Computed values

crystal	case	functional	remark	O 1s binding energy shift without final-state effects, relative to the O average in the defect-free film [eV]	initial-state O 1s core-level shift (CLS) from the same atom's binding energy in the pristine structure [eV]
a-InGaZnO$_{4}$ (low density, 5.53 g/cc)	O atom (bonded to 1 In and 2 Ga; 2.80 Å from the defect) at interstitial H (charge +1; as a hydroxyl; nearest metals In at 2.6 Å, In at 2.6 Å, In at 2.7 Å, Ga at 2.8 Å and Ga at 2.8 Å)	DFT-r2SCAN	not checked against measurements; a learned potential made the glass; includes a lasting rearrangement of the glass; without the cell's charged background, about 0.2 eV higher per unit of positive charge; with the core hole its sign may differ	0.77	0.07